First-principles data

When La2SeS2 in P-3m1 is calculated with DFT-HSE06, the κL along the highest-κL direction (HSE06, 300 K) is 2.71 W/(m·K).
We ran DFT-HSE06 on K2NiF4-type C2S in I4/mmm and found that its κL along the highest-κL direction (HSE06, 300 K) is 16.85 W/(m·K).